Calculated properties

Task: estimate the GGA-PBEsol result for Au3Cu3Sn2 (Amm2, orthorhombic) (+4.5% uniaxial strain along [100]).
Answer: lattice parameter a 4.534 Å, b-axis lattice constant 6.010 Å, c 9.712 Å, mass per unit volume 12.79 g/cm^3, average nearest-neighbor distance 2.670 Å and shortest Sn nearest-neighbour distance 2.721 Å

Q: What does HSE give for a 2D form of As3In2GaSe6Te3 (on the lattice of Sb3In2GaSe6Te3)?
A: The computed minimum direct band gap is 1.320 eV.